{"formula": "gas-phase oxidative addition Rh(C2H4)2(acac) + NH3 → RhH(C2H4)2(acac)(NH2)", "case": "acac: acetylacetonate", "xc": "ωB97X-D3(BJ)", "Δ‡S at 298 K and 1 bar (singlet PES, referenced to separated reactants) [J/(mol K)]": -136.4, "ΔZPVE from the separated reactants to the singlet TS [kJ mol⁻¹]": -7.1}
{"formula": "trimethyl(pyrrolidino)silane adsorbed on bare Cu(111)", "case": "intact molecule, surface coverage 0.67 nm^-2", "xc": "r2SCAN+rVV10", "shortest adsorbate–surface N–Cu distance [angstrom]": 2.36, "largest change in d(Si–N) from the free to the adsorbed molecule [angstrom]": 0.069, "largest change in d(C–N) from the free to the adsorbed molecule [angstrom]": 0.042, "largest change in d(C–H) from the free to the adsorbed molecule [angstrom]": 0.010}
{"formula": "the gas-phase dissociative ionization e⁻ + SeH(SMe) → SeH + SMe⁺ + 2 e⁻", "xc": "B2GP-PLYP-D3(BJ)//ωB97X-D3(BJ)", "remark": "not checked against measurements", "0 K thermochemical threshold energy [eV]": 11.41}
{"formula": "B adatom on free-standing monolayer 2H-MoS2", "xc": "HSE06", "remark": "a charge is only barely stable", "maximum stable defect charge q_max [e]": 1, "minimum stable defect charge q_min [e]": -1}
{"formula": "tetragonal (P42/nmc) HfO2 with Gd on 12.5% of the cation sites, Si on 6.25% of the cation sites and compensating vacancies on 3.12% of the O sites", "case": "stress-free, one quasi-random Hf26Gd4Si2O62 cell", "xc": "r²SCAN", "remark": "not checked against measurements; the tetragonal cell is distorted, and is tetragonal only on average; 4f levels left out", "theoretical E_gap (counting any defect levels) [eV]": 4.9}
{"formula": "an N dangling bond (backed by three Al) near the interface of Al2O3 on Al0.25Ga0.75N(0001)", "case": "1.1 Å into the Al0.25Ga0.75N from interface 2, the N face, (000-1), of Al0.25Ga0.75N against Al2O3, total charge 0, reaction: N• + H2 → N-H + H", "xc": "r²SCAN", "remark": "one path at one site in one model; the H2 is bound to the site; the released atom ends up bonded, not free; a doubtful saddle; no saddle lies above both ends; not checked against measurements", "reverse barrier [eV]": 0.66}
{"formula": "amorphous SiO2 with a surface Si-CH3 density of 4.1 nm⁻²", "case": "C atom (in C5H8O2; bonded to O and 3 C; C-O 1.40 Å, C-C 1.50 to 1.52 Å) of reacted acetylacetone (enol) (turned into C6H11O2 (with CH3 from the slab, on Si)), surface coverage 0.69 nm⁻²", "xc": "HSE06 ΔSCF on r2SCAN+rVV10 geometries", "remark": "its lab check passed, but had no case like this; one small patch, and a learned potential made the glass; other products may be lower", "C 1s XPS binding energy referred to the vacuum level of the surface before adsorption and calibrated to a single measured peak [eV]": 291.13}
{"formula": "AlN(0001) surface with 3/4 of the topmost Al atoms terminated by NH2 and the remaining 1/4 by NH3", "case": "Ga atom (bonded to 3 C, and to N of the surface) of intact adsorbed GaMe3, surface coverage 1.00 nm⁻²", "xc": "r2SCAN+rVV10", "remark": "the slab has an unscreened polarization field", "d_min(Ga–C) [angstrom]": 1.98, "max. Ga-C bond distance [angstrom]": 1.99, "gallium–nitrogen bond distance to the surface [angstrom]": 2.31, "height above the topmost non-hydrogen atom of the adsorbate-free surface [angstrom]": 2.4}
{"formula": "an N vacancy in a stack of amorphous HfO2 between TaN(001) electrodes with 4.8 more O per nm²", "case": "in the electrode's outer plane at interface 1, at a site bonded to 1 Hf + 5 Ta, 8.0×10¹³ per cm²", "xc": "r²SCAN", "remark": "one site in one model; includes a wider rearrangement of the stack; not checked against measurements", "formation energy at the Fermi energy of the electrode, using the N2 molecule as the chemical potential reference [eV]": 2.40}
{"formula": "Ir", "sg": "Fm-3m, no. 225", "case": "unsupported (111) film with a thickness of 1.11 nm, made, thickness: 5 atomic layers, adsorbate: F (ordered, top side only), coverage: 7.8 atoms/nm²", "xc": "RPBE on rescaled r2SCAN geometries", "remark": "this method missed its lab check on elements' work functions", "average work function of the top and bottom surfaces [eV]": 6.32}
{"formula": "Sr3Ir4Sn4", "sg": "I-43m", "case": "r2SCAN structure", "xc": "HSE06 + Boltzmann transport with a constant relaxation time", "remark": "the same calculation in r2SCAN missed its lab check on Hall coefficients for a constant mean free path; the mean Hall coefficient's sign depends on the scattering that is assumed", "ordinary R_H at 295 K (low-field limit, negative if electron-like) [×10⁻¹⁰ m³/C]": -15.0}
{"formula": "atomic H adsorbed on Ru(0001) precovered with 1.9 (Cp) per nm²", "case": "1.59 nm² cell", "xc": "rev-vdW-DF2", "q_ads (Bader) [e]": -0.28, "work function shift upon adsorption [eV]": 0.00, "upper end of the adsorbate's harmonic vibrational spectrum [1/cm]": 1095}
{"formula": "gaseous Al(N(CH3)2)2(dmap)", "case": "10 Pa in 100 Pa of N2, dmap: 1-dimethylamino-2-propoxide", "xc": "unimolecular rate theory on CCSD(T)//PBE0-D3(BJ)", "remark": "the same calculation in ωB97M-V missed its lab check on main-group rates", "log10 of the total unimolecular decomposition rate constant in s⁻¹ at 100 °C, one-step channels": -11.1, "log10 of the total unimolecular decomposition rate constant in s⁻¹ at 200 °C, one-step channels": -6.0, "log10 of the total unimolecular decomposition rate constant in s⁻¹ at 300 °C, one-step channels": -2.6, "log10 of the total unimolecular decomposition rate constant in s⁻¹ at 400 °C, one-step channels": -0.3, "T at which k_uni,tot = 0.01 s⁻¹ (one-step decomposition) [°C]": 325}
{"formula": "4H-SiC", "sg": "P63mc", "case": "B on C's site next to O on C's site, 4H polytype, charge +1, Cs symmetry, local vibrational mode: the only one, mainly a stretch of Si-B", "xc": "r²SCAN", "remark": "may lie within the host's longitudinal optical band", "¹¹B→¹⁰B isotope shift of the harmonic frequency for the defect's B atom [1/cm]": 33.5, "isotopic shift Δν in the harmonic approximation (³⁰Si relative to ²⁸Si at a site 1.85 Å from the B of the defect) [1/cm]": -4.2}
{"formula": "gas-phase addition of HCl to MoO2I2 to form MoO(OH)ClI2", "xc": "ωB97X-D3(BJ)", "first reactant's Hirshfeld charge on molybdenum [e]": 0.75, "length of the reacting H–Cl bond in the second reactant [angstrom]": 1.28, "Mayer bond order in reactant 2 of the H–Cl bond involved in the reaction": 0.99}
{"formula": "the reaction Mo((CH3)3CN)2(N(CH3)2)(NH3)* → Mo((CH3)3CN)2(HN(CH3)2)(NH2)* on Mo/N-terminated β-Mo2N(001)", "xc": "optB88-vdW//rev-vdW-DF2", "remark": "this method puts whole depositions too far uphill; the program warned about an electronic state", "ΔE of reaction with adsorbates at infinite separation [eV]": -0.12}
{"formula": "CHF2⁺ + OCH3 + 2e⁻ channel in electron ionization of gas-phase CHF2OCH3", "case": "parent molecule: difluoromethyl methyl ether", "xc": "B2GP-PLYP-D3(BJ)//ωB97X-D3(BJ)", "remark": "this method's mean absolute error is over its lab check's limit", "0 K thermochemical threshold energy [eV]": 12.93}
{"formula": "wurtzite Al0.67Sc0.33N with substitutional Be (8.33% of cations) and substitutional O (8.33% of anions)", "case": "σ = 0, monodomain, single SQS configuration, Al28Sc16Be4N44O4", "xc": "LDA", "remark": "the same calculation in r2SCAN+rVV10 missed its lab check; functionals disagree widely", "d33,f of a substrate-clamped film along the c axis [pm/V]": 32.48}
{"formula": "interstitial fluorine in amorphous indium gallium zinc oxide (In:Ga:Zn = 5:1:6)", "case": "defect charge -1, fluoride anion with In–F and Zn–F bonds of 2.09 and 2.09 Å, respectively", "xc": "r²SCAN", "remark": "a learned potential made the glass", "highest harmonic vibrational frequency of the defect atoms (host fixed) [1/cm]": 432, "net Bader charge of that fluorine atom [e]": -0.80}
{"formula": "an isolated pair of neutral Be and Na atoms", "case": "lowest electronic state found, head-on collision, by centre-of-mass energy", "xc": "scalar-relativistic Hartree-Fock", "remark": "not checked against measurements", "turning-point distance for a collision energy of 1 eV [angstrom]": 2.137, "turning-point distance for a collision energy of 3 eV [angstrom]": 1.729, "turning-point distance for a collision energy of 10 eV [angstrom]": 1.175, "turning-point distance for a collision energy of 30 eV [angstrom]": 0.836, "turning-point distance for a collision energy of 100 eV [angstrom]": 0.586, "turning-point distance for a collision energy of 300 eV [angstrom]": 0.3905}
{"formula": "bare TiN(100) slab", "case": "reaction [C5H7O2]* + TiCl4 → Cl* + [C5H7O2]TiCl3* at a full inhibitor layer of acetylacetone (enol) (bound by Hacac → C5H7O2* + ½ H2; 3.4 per nm²), less one molecule per cell,, surface cell area 1.78 nm²", "xc": "rev-vdW-DF2//r2SCAN+rVV10", "remark": "not checked against measurements; from a constrained structure, not a true saddle", "transition-state level, with the zero of energy at the separated reactants [eV]": -0.40}
{"formula": "the gas-phase dissociative electron attachment e⁻ + SnF → Sn + F⁻", "xc": "CCSD(T)//ωB97X-D3(BJ)", "remark": "not checked against measurements; an atom's spin-orbit lowering may be too small", "0 K thermochemical threshold energy [eV]": 1.55}
{"formula": "asymmetric (-1 0 -2)/(-3 0 -1) grain boundary of C54 TiSi2 with 38° misorientation", "case": "lattice parameters ordered a < b < c", "xc": "LAK + Landauer transport", "remark": "the same calculation in r2SCAN missed its lab check on pure metals' clean boundaries; a form of nearly equal energy has another resistance", "RA product [fΩ m²]": 2.10, "mean electron reflectance with the (-1 0 -2) grain as the incident side [%]": 55.1, "mean electron reflectance with the (-3 0 -1) grain as the incident side [%]": 59.1, "areal Landauer conductance [×10¹⁵ S/m²]": 0.2716}
{"formula": "amorphous Al2O3 with 7.2 OH per nm²", "case": "reaction MoOF4 → MoOF3* + F* at a full inhibitor layer of (dimethylamino)trimethylsilane (bound by SiMe3(NMe2) + H* → SiC3H9* + C2H7N; 2.7 per nm²), 1.11 nm² cell", "xc": "rev-vdW-DF2//r2SCAN+rVV10", "remark": "not checked against measurements; from a constrained structure, not a true saddle; one patch of a glass that a learned potential made; the slab has a lower form", "transition-state level, with the zero of energy at the separated reactants [eV]": 0.62, "activation barrier relative to the adsorbed state [eV]": 1.06, "ΔE_TS = E_TS(with inhibitor) − E_TS(without inhibitor), best site on each surface [eV]": 1.05}